Simulation summary

Calculations on rhombohedral ordered Na₀.₅Li₀.₅TaO₃ in No. 155 (under uniaxial strain of +1.5% in the [11̄00] direction) with DFT (PBE) (remark: doubtful) yield an average electron effective mass of 0.57 mₑ.
Calculations on cubic AlB₃P₄ in No. 215 (under uniaxial strain of +4.5% in the [111] direction) with DFT-LDA yield an average electron effective mass of 0.39 mₑ.
Calculations on tetragonal lead hafnium oxide PbHfO₃ in No. 87 ((001) biaxial strain, ε = +1%) with DFT (PBEsol) yield an average electron effective mass of 0.39 mₑ.
With DFT (PBE), we obtain for hexagonal indium aluminum oxide InAlO₃ in No. 194 (pressurized to 1.5 GPa) an average electron effective mass of 0.28 mₑ.
Calculations on Mg2HfZrO6 in P4/mmm with revPBE yield an average electron effective mass of 0.26 mₑ.
Calculations on Ba2ZrTiO6 in Pmm2 (-0.75% biaxial strain in the (001) plane) with AM05 yield an average electron effective mass of 0.67 mₑ.
Calculations on hexagonal ordered In₀.₅Al₀.₅N in No. 187 (in the unit cell of ScAlN₂) with DFT (PBE) yield an average electron effective mass of 0.18 mₑ.
Calculations on monoclinic Y₄AsO₄Cl in No. 10 (under uniaxial strain of -0.5% in the [010] direction) with DFT (r2SCAN) yield an average electron effective mass of 0.69 mₑ.
With DFT-LDA, we obtain for a 2D sheet of ordered GeSe₀.₅Te₀.₅ (remark: doubtful: the result may have an error that comes from the set-up or the analysis) an average electron effective mass of 0.11 mₑ.
Calculations on TaVS5 in P21/m with DFT-LDA yield an average electron effective mass of 1.39 mₑ.
With DFT (PBE), we obtain for trigonal cadmium zinc selenide CdZn₂Se₃ in No. 156 an average electron effective mass of 0.08 mₑ.
Calculations on rhombohedral ordered Cd₀.₄Zn₀.₆S₀.₈Se₀.₂ in No. 160 with DFT (r2SCAN) yield an average electron effective mass of 0.17 mₑ.
Calculations on orthorhombic ordered PbS₀.₁₂₅Se₀.₈₇₅ in No. 38 with DFT (PBE) yield an average electron effective mass of 0.16 mₑ.
Calculations on tetragonal MgScS₂I in No. 119 with DFT-LDA yield an average electron effective mass of 0.89 mₑ.
Calculations on hexagonal HfSiC₂ in No. 186 with DFT (r2SCAN) yield an average electron effective mass of 0.34 mₑ.
Calculations on rhombohedral ordered Ga₀.₇₅Al₀.₂₅P₀.₂₅As₀.₇₅ in No. 160 with DFT (PBEsol) yield an average electron effective mass of 0.07 mₑ.
Calculations on tetragonal magnesium zinc oxide Mg₅Zn₂O₇ in No. 139 with DFT (PBE) yield an average electron effective mass of 0.30 mₑ.
Calculations on monoclinic ordered Cd₀.₅Zn₀.₅Ga₂O₄ in No. 12 (biaxially strained by +1% in the (001) plane, cell otherwise fixed) with DFT (PBE) yield an average electron effective mass of 0.17 mₑ.
When unstrained TiO2 (anatase, I41/amd) is measured, the electron mass is 1 m_e (smallest effective mass, slightly oxygen-deficient). With DFT (PBEsol), we obtain for bronze-phase TiO₂ (+1.5% uniaxial deformation along [010], cell otherwise fixed) (remark: doubtful) an average electron effective mass of 2.15 mₑ.
Calculations on monoclinic Ge₅Si₉ in No. 8 (+2.4% shear, axes [001] and [010]) with GFN1-xTB (tight binding) (remark: doubtful: the gap is so narrow that the bands may be inverted) yield an average electron effective mass of 0.33 mₑ.
With SCAN, we obtain for orthorhombic tantalum oxide Ta₂O₅ in No. 65 ((001) biaxial strain, ε = +0.8%) (remark: doubtful) an average electron effective mass of 0.42 mₑ.
In the lab, unstrained ZnSe (zincblende, F-43m) shows an electron mass of 0.14 m_e. Calculations on wurtzite ZnSe ((0001) biaxial strain, ε = +1.5%) with MS2 yield an average electron effective mass of 0.12 mₑ.
With LDA (VWN), we obtain for rhombohedral ordered Sc₀.₅In₀.₂₅Al₀.₂₅N in No. 166 an average electron effective mass of 0.52 mₑ.
Calculations on monoclinic ordered PbZr₀.₅Hf₀.₅O₃ in No. 8 (in the unit cell of Pb₂ZrTiO₆) with vdW-DF2 (remark: doubtful) yield an average electron effective mass of 0.35 mₑ.